Calculated properties

Task: estimate the GGA-PBE result for MgZnO2 (space group P3m1).
Answer: formation energy -2.05 eV/atom

Task: estimate the vdW-DF-C09 result for NbPCl (space group No. 187) (remark: doubtful: it includes the strain energy of another functional's geometry).
Answer: formation energy -0.71 eV/atom